Simulation summary

Q: What does PBEsol give for VMo3Cu4Al4 in I4mm (at 4 GPa)?
A: The N(E) within ~0.4 eV of E_F is 0.477 states/eV per atom.

Task: estimate the r²SCAN result for Ba2TiTaO6 in P4/mmm (remark: without LO-TO splitting).
Answer: highest-frequency Γ mode without LO–TO splitting 609 cm⁻¹

Task: estimate the PET-MAD-S 1.6 (machine-learned potential) result for TaAl in Cmcm.
Answer: lowest zone-center optical phonon frequency (negative if imaginary) 82.15 cm⁻¹

Task: estimate the PBEsol result for CrMnAl intermetallic in I4mm.
Answer: V/N 12 Å3/atom